DFT results

formula  space group  theory  ΔE_f [eV atom⁻¹]
KScTe2  P-421m  PBEsol  -1.00